Computed values

| Formula | Space group | System | Method | Remark | Result |
|---|---|---|---|---|---|
| Ge(110), each top Ge atom capped by one H, after adsorption of 2.2 HCl nm⁻² | - | surface area of 1.36 nm² per cell | r2SCAN+rVV10 | a rebuilt layer, which a real surface needn't reach; this method missed its lab check on level shifts | shift of the vacuum level from the unmodified surface (against the potential deep in the slab) 0.57 eV |
| a-In-Ga-O (cation ratio In:Ga = 1:1) | - | Ga atom (with a share of the trapped electrons; neighbours O at 1.90, 1.90, 2.02 and 2.18 Å; nearest metal In at 2.65 Å; 1.71 Å from the defect) at an O vacancy with one H 3.3 Å away (charge -1; as H on metal; the missing O was bonded to 1 In and 2 Ga; the metals nearest to the vacant site are In at 1.5 Å, Ga at 1.7 Å, Ga at 2.7 Å, Ga at 3.5 Å and In at 3.7 Å) | r2SCAN ΔSCF | not checked against measurements; a learned potential made the glass; metals trap two of the electrons, and in HSE06 such forms are almost never as stable as charge +1; without the cell's charged background, about 0.2 eV higher per unit of positive charge | core-level Ga 2p binding-energy shift (relative to its element's mean in the defect-free film) -0.33 eV |
| hydroxylated monoclinic HfO2(-111), with 2.3 terminal OH and 2.3 bridging OH per nm² | - | C atom (bonded to H, O and 2 C; one of 4 alike) of intact adsorbed Hf(OiPr)4, coverage 0.57 per nm² | r2SCAN ΔSCF on r2SCAN+rVV10 geometries | not checked against measurements | core-level C 1s binding-energy shift (relative to C bonded to H, O and 2 C in gaseous Hf(OiPr)4) -0.35 eV; initial-state part of the C 1s shift (relative to C bonded to H, O and 2 C in gaseous Hf(OiPr)4) 0.46 eV; final-state (screening) part of the C 1s shift (relative to C bonded to H, O and 2 C in gaseous Hf(OiPr)4) -0.81 eV |
| the aqueous cleavage of the Si-N bond of Si(NH2)F2-N(SiH3)2 (a cluster model of silicon nitride) by water (helped by NH3) | - | 3 further explicit waters, etchant at 1 mol/L, associative path | PBE0-D3(BJ)/SMD//B3LYP-D4 | this method missed its lab check | Gibbs energy of the product complex relative to the separated reactants (25 °C) -50.8 kJ/mol |
| the reaction 1/2 [Cu(Me-amd)]2(g) + [Al(CH3)2Cl]2(g) → Cu(s) + Al(Me-amd)Cl2(g) + Al(CH3)3(g) + CH3(g) | - | Me-amd: N,N'-dimethylacetamidinate | r2SCAN+rVV10//rev-vdW-DF2 | this method missed its lab check, putting depositions too far uphill | electronic reaction energy 0.88 eV; reaction free energy with each gas at 1 bar (200 °C) -0.53 eV; reaction free energy with each gas at 1 bar (300 °C) -0.79 eV; reaction free energy with each gas at 1 bar (400 °C) -1.06 eV |
| homogeneous gas reaction in which Sn(CH3)4 and Zn(C2H5)2 swap ligands to yield Sn(C2H5)(CH3)3 and Zn(C2H5)(CH3) | - | - | transition-state theory with Eckart tunneling on PBE0-D3(BJ)//ωB97X-D3(BJ) | not checked against measurements | log10 of the rate constant in cm³ molecule⁻¹ s⁻¹ (100 °C, high-pressure limit) -33.6; log10 of the rate constant in cm³ molecule⁻¹ s⁻¹ (200 °C, high-pressure limit) -29.8; log10 of the rate constant in cm³ molecule⁻¹ s⁻¹ (300 °C, high-pressure limit) -27.2; log10 of the rate constant in cm³ molecule⁻¹ s⁻¹ (400 °C, high-pressure limit) -25.4 |
| wurtzite GaN | P6_3mc | Cd(Ga)–S(N) pair, charge +1, spin 1/2, about C1 symmetry, nucleus: N with 3 Ga at 1.90 to 1.92 Å and 1 Cd at 2.10 Å, 3.63 Å from the atom with the most spin | DD-PBE0 on HSE06 geometries | - | isotropic ¹⁴N hyperfine coupling a 2.06 MHz; axial ¹⁴N hyperfine coupling b (A∥ = a + 2b) 4.24 MHz; quadrupole coupling eQVzz/h of ¹⁴N -0.95 MHz; net spin on the atom (in its Voronoi cell) 0.079 electrons |
| Ir(C2H4)2Cp adsorbed on Ir(111) precovered with 5.0 O per nm² | - | in-plane cell area 1.61 nm² | rev-vdW-DF2 | this method missed its lab check on clean surfaces | formation energy (against Ir(C2H4)2Cp(g)) -1.09 eV; change in adsorption energy from the clean surface (positive if weaker) -0.02 eV |
| ferroelectric o-phase (Pca21) Hf0.5Zr0.5O2 (111) layer between two grounded Ru (0001) contacts | - | 6-cation-plane ordered-alloy film, hcp Ru electrodes strained to the film's in-plane lattice, abrupt monodomain model, P referenced to cubic fluorite, top electrode's interfacial plane replaced by Al, polarization directed away from the top interface | LDA on r2SCAN+rVV10 geometries | not checked against measurements | shift of the top interface's electron barrier from the unmodified interface's -0.64 eV |
| the aqueous cleavage of the Ge-O bond of Ge(OH)3-OGe(OH)3 (a cluster model of GeO2) by acid hydrolysis with H3O⁺ | - | 4 further explicit waters, etchant at 1 mol/L, associative path | ωB97M-V/SMD//B3LYP-D4 | this method missed its lab check; the change with temperature is unreliable; probably too high, as the hydronium must stay beside the bond | Gibbs energy barrier at 80 °C (largest rise from the reactants or any minimum reached first) 57.4 kJ/mol; log10 of the Eyring rate per bond in s⁻¹ (80 °C, 1 mol/L of etchant) 4.4; Gibbs energy barrier at 160 °C (largest rise from the reactants or any minimum reached first) 76.9 kJ/mol; log10 of the Eyring rate per bond in s⁻¹ (160 °C, 1 mol/L of etchant) 3.7 |
| P_In defect near the interface between Al2O3 and In-terminated InP(001) | - | 0.4 Å into the InP from interface 1, the upper cation-terminated (001) face of InP against Al2O3, site bonded to 3 O + 2 P | HSE06 hybrid DFT | one site in one model; includes a wider rearrangement of the stack; a charge may be bound only by the small cell; this method missed its lab check; includes rebonding | mass-weighted displacement ΔQ between the charge states (+2/0) 23.1 amu^½ Å |
| amorphous mixed oxide of indium, gallium and zinc in the atomic proportions 1:3:6 | - | O atom (neighbours Ga at 1.86 Å (which has 3 O), Zn at 1.93 Å (5 O), Zn at 1.99 Å (4 O); 3.92 Å from the defect) at an O vacancy holding one H (charge 0; as H on metal; the missing O was bonded to 2 Ga and 2 Zn; nearest metals Ga at 1.8 Å, Ga at 2.1 Å, Zn at 2.5 Å, Zn at 2.9 Å and Zn at 2.9 Å) | r2SCAN meta-GGA | a learned potential made the glass; this form is never the stable one in HSE06 | net s spin on the atom (in its PAW sphere) 0.007 electrons; net p spin on the atom (in its PAW sphere) 0.073 electrons |